compound & symmetry & functional & result \\
\hline
MgHfZr$_6$ & P4/mmm & r2SCAN & mean Bader effective charge Q$_B$ of Mg 1.40 e; mean Bader effective charge Q$_B$ of Hf -0.39 e; mean Bader effective charge Q$_B$ of Zr -0.17 e \\
ordered Rb$_{0.5}$K$_{0.25}$Na$_{0.25}$I & P2/m & r2SCAN+rVV10 & mean Bader effective charge Q$_B$ of Rb 0.82 e; mean Bader effective charge Q$_B$ of K 0.82 e; mean Bader effective charge Q$_B$ of Na 0.88 e; mean Bader effective charge Q$_B$ of I -0.83 e \\
BaSn2Te4 & I422 & r2SCAN+rVV10 & mean Bader effective charge Q$_B$ of Ba 1.42 e; mean Bader effective charge Q$_B$ of Sn 0.65 e; mean Bader effective charge Q$_B$ of Te -0.68 e \\
TaMoPt$_2$ & P4/mmm & r2SCAN & mean Bader effective charge Q$_B$ of Ta 1.41 e; mean Bader effective charge Q$_B$ of Mo 0.58 e; mean Bader effective charge Q$_B$ of Pt -0.99 e \\
Na$_8$VAs$_4$ & Fd$\bar{3}$m & r2SCAN & mean Bader effective charge Q$_B$ of Na 0.80 e; mean Bader effective charge Q$_B$ of V 1.09 e; mean Bader effective charge Q$_B$ of As -1.87 e \\
Pd2AlSn4 & R-3m & r2SCAN & mean Bader effective charge Q$_B$ of Pd -1.07 e; mean Bader effective charge Q$_B$ of Al 1.25 e; mean Bader effective charge Q$_B$ of Sn 0.22 e \\
R-phase TiNi & P$\bar{3}$ & r2SCAN & mean Bader effective charge Q$_B$ of Ti 1.29 e; mean Bader effective charge Q$_B$ of Ni -1.29 e \\
RhAuSb$_6$ & C2/m & r2SCAN+rVV10 & mean Bader effective charge Q$_B$ of Rh -0.59 e; mean Bader effective charge Q$_B$ of Au -0.63 e; mean Bader effective charge Q$_B$ of Sb 0.20 e \\
BaGeTe3 & C2/m & r2SCAN+rVV10 & mean Bader effective charge Q$_B$ of Ba 1.44 e; mean Bader effective charge Q$_B$ of Ge 0.46 e; mean Bader effective charge Q$_B$ of Te -0.63 e \\
YNbC$_2$ & Pnma & r2SCAN & mean Bader effective charge Q$_B$ of Y 1.85 e; mean Bader effective charge Q$_B$ of Nb 1.80 e; mean Bader effective charge Q$_B$ of C -1.83 e \\
CaAg$_2$Zn$_3$ & P6/mmm & r2SCAN & mean Bader effective charge Q$_B$ of Ca 1.41 e; mean Bader effective charge Q$_B$ of Ag -0.58 e; mean Bader effective charge Q$_B$ of Zn -0.09 e \\
Nb$_2$V$_4$C$_3$S$_3$ & C2/c & r2SCAN & mean Bader effective charge Q$_B$ of Nb 1.64 e; mean Bader effective charge Q$_B$ of V 1.42 e; mean Bader effective charge Q$_B$ of C -1.82 e; mean Bader effective charge Q$_B$ of S -1.18 e \\
K$_2$CdP$_2$O$_7$ & C2/c & r2SCAN & mean Bader effective charge Q$_B$ of K 0.88 e; mean Bader effective charge Q$_B$ of Cd 1.47 e; mean Bader effective charge Q$_B$ of P 3.85 e; mean Bader effective charge Q$_B$ of O -1.56 e \\
ZrPd$_6$Sb & P4/mmm & r2SCAN & mean Bader effective charge Q$_B$ of Zr 1.82 e; mean Bader effective charge Q$_B$ of Pd -0.39 e; mean Bader effective charge Q$_B$ of Sb 0.54 e \\
Cs$_3$Mg$_2$Br$_7$ & I4/mmm & r2SCAN+rVV10 & mean Bader effective charge Q$_B$ of Cs 0.85 e; mean Bader effective charge Q$_B$ of Mg 1.72 e; mean Bader effective charge Q$_B$ of Br -0.85 e \\
V$_6$RuRh & Cmmm & r2SCAN & mean Bader effective charge Q$_B$ of V 0.54 e; mean Bader effective charge Q$_B$ of Ru -1.59 e; mean Bader effective charge Q$_B$ of Rh -1.68 e \\
Ti$_6$Mn$_5$Si & Pmmn & r2SCAN & mean Bader effective charge Q$_B$ of Ti 1.15 e; mean Bader effective charge Q$_B$ of Mn -1.07 e; mean Bader effective charge Q$_B$ of Si -1.57 e \\
La$_5$NiRe$_3$O$_{16}$ & P$\bar{1}$ & r2SCAN+U & mean Bader effective charge Q$_B$ of La 2.20 e; mean Bader effective charge Q$_B$ of Ni 1.34 e; mean Bader effective charge Q$_B$ of Re 2.44 e; mean Bader effective charge Q$_B$ of O -1.23 e \\
C$_7$H$_4$N$_2$O$_2$ & P2$_1$2$_1$2$_1$ & r2SCAN+rVV10 & mean Bader effective charge Q$_B$ of C 0.24 e; mean Bader effective charge Q$_B$ of H 0.13 e; mean Bader effective charge Q$_B$ of O -0.49 e; mean Bader effective charge Q$_B$ of N -0.61 e \\
DyGa$_6$ & P4/nbm & r2SCAN & mean Bader effective charge Q$_B$ of Dy 1.49 e; mean Bader effective charge Q$_B$ of Ga -0.25 e \\
YSc2Ag & Immm & r2SCAN & mean Bader effective charge Q$_B$ of Ag -2.22 e \\
CaPt$_3$Si$_2$ & C2/m & r2SCAN & mean Bader effective charge Q$_B$ of Ca 1.43 e; mean Bader effective charge Q$_B$ of Pt -1.15 e; mean Bader effective charge Q$_B$ of Si 1.01 e \\
Sc$_6$PdC$_4$ & Cmcm & r2SCAN & mean Bader effective charge Q$_B$ of Sc 1.69 e; mean Bader effective charge Q$_B$ of Pd -1.59 e; mean Bader effective charge Q$_B$ of C -2.14 e \\
Li$_2$PaTe$_3$ & C2/m & r2SCAN+rVV10 & mean Bader effective charge Q$_B$ of Li 0.90 e; mean Bader effective charge Q$_B$ of Pa 1.91 e; mean Bader effective charge Q$_B$ of Te -1.24 e \\